First-principles data

compound  space group  case  method  remark  static dielectric constant  experiment
Ba2SrCl6  P-62m  +4.5% shear strain between [1-100] and [0001]  r²SCAN  -  9.7  -
RbHS  Cmcm  +2% biaxial strain in the (001) plane  r2SCAN+D3(BJ)  -  5.7  -
Cd3SnSe4  I-42m  -  r²SCAN  -  12.9  -
Mg2SnPbS2Se2  Cm  -  GGA-PBEsol  doubtful  49.5  -
zinc-blende BeSe  -  -0.5% biaxial strain in the (001) plane  r²SCAN  -  7.4  -
SrZrO3  C2/m  -  r2SCAN+D3(BJ)-ATM  -  12.9  SrZrO3 (Pnma): static permittivity = 31 (ceramic, at 9 GHz, wet-process (coprecipitated) powder)
HgSiF6  R-3  on the lattice of HgGeF6  r²SCAN  -  6.7  -
Rb3NaAuICl2  Pm  -  r²SCAN  -  7.8  -
CsLiSnBr4Cl2  C2  -  r²SCAN  -  6.3  -
LiCaIrH6  F-43m  -  r²SCAN  -  12.3  -
YAl2GaN4  Pm  -  GGA-PBEsol  -  11.1  -
Cd2Sn2S3Se  Cm  -  GGA-PBEsol  -  39.3  -
anti-Ruddlesden–Popper Ca4Bi2O  -  -  GGA-PBEsol  doubtful  33.4  -
Cu3Sc2AlO6  C2/m  -  GGA-PBEsol  -  12.5  -
MgHfIrTl  F-43m  on the lattice of MgHfIrAl  r²SCAN  -  27.5  -
Au3TaSe2Te2  Cmm2  -  GGA-PBEsol  doubtful  10.4  -
ZnHfN2  I-42d  -  GGA-PBEsol  -  11.8  -
SrSnHgO2Cl2  Cm  -  GGA-PBEsol  -  15.4  -
ordered Rb2Se0.5Te0.5  R-3m  -3.6% biaxial strain in the (11-20) plane  r²SCAN  -  5.5  -
NaYIn2Br6  R3  -  GGA-PBEsol  -  12.4  -
ordered Sn0.5Ge0.5Se2  P-42c  -  r²SCAN  doubtful  10.1  -
Mg5SeTe4  I-4m2  -  r2SCAN+D3(BJ)  -  7.1  -
Sc2CdO4  R3m  on the lattice of Sc2ZnO4  r²SCAN  -  15.4  -
Al3PAsSb  P3m1  -  GGA-PBEsol  doubtful  12.1  -